Computed values

## TaW6Mo (space group P2/m, no. 10), neutral Ta monovacancy (VTa), supercell size: 32 atoms, reference: pure elements
DFT-PBE results
remark: doubtful: it includes the strain energy of another functional's geometry
formation energy: 3.63 eV

## MoB4 (space group Immm, no. 71), (110)-oriented surface, d_slab = 10.1 Å
PET-OMat-S (machine-learned potential) results
surface energy: 1.86 J/m²

## TaSiC2 (space group P63mc, no. 186), (10-10)-oriented surface, d_slab = 13.9 Å
DFT-PBEsol results
density of states within about 0.2 eV of the Fermi level: 0.250 states/eV per atom

## SnSiO4 (space group P-421m, no. 113), (100)-oriented surface, d_slab = 8.9 Å
DFT (LDA) results
remark: doubtful: it includes the strain energy of another functional's geometry
surface energy: 1.49 J/m²

## HfSTe (space group P3m1), neutral Te-on-S antisite, 27-atom cell, from the pure elements
PET-MAD-S 1.6 (machine-learned potential) results
remark: doubtful: it includes the strain energy of another functional's geometry
formation energy: 1.62 eV

## Hf2Ti2NbC4N (space group Imm2, no. 44)
SevenNet-0 (machine-learned potential) results
bulk modulus: 261 GPa

## TaW2Mo2C5 (space group P3m1, no. 156)
DFT-PBE results
density of states within about 0.4 eV of the Fermi level: 0.296 states/eV per atom

## corundum-type Ga2O3, (0001)-oriented surface, d_slab = 4.5 Å
DFT-PBEsol results
mean distance to the nearest neighbour: 1.827 Å
distance between the film's outermost nuclei: 2.783 Å
shortest distance between two atoms: 1.790 Å

## TiSiO4 (space group Pnc2, no. 30), neutral Ti monovacancy (VTi), 24 atoms/cell
DFT-PBE results
mean outward shift of the defect site's first shell of neighbours: 0.090 Å
largest shift of a host atom: 0.185 Å

## Ge2Y2Te5 (space group P-3m1, no. 164), neutral interstitial Y (Y_i), supercell size: 36 atoms, reference: pure elements
rev-vdW-DF2 results
remark: doubtful
formation energy: -1.58 eV

## Ir2P (space group Fm-3m, no. 225), Se replacing P (SeP), substitution level 1/8
rVV10 results
remark: doubtful: it includes the strain energy of another functional's geometry
substitution energy: 2.83 eV

## Sb4S3Se3 (space group Pm, no. 6), P replacing S (PS) (site 5 of 6), substitution level 1/12
PBE+D3(BJ) results
lattice constant a: 11.01 Å
lattice constant b: 3.909 Å
lattice constant c: 11.57 Å
mean distance from the doped site to its 3 nearest neighbours: 2.616 Å
change in volume per atom: -0.679 %